DFT results

Within r2SCAN, In<sub>4</sub>NAs<sub>3</sub> in P3m1 is found to have a N(E) within ~0.2 eV of E<sub>F</sub> of 0.076 states/eV per atom, a Hill shear modulus of 25.61 GPa, a VRH Young's modulus of 67.94 GPa, a stiffness matrix element C11 of 95.88 GPa, a stiffness matrix element C12 of 51.49 GPa and a stiffness matrix element C13 of 41.36 GPa.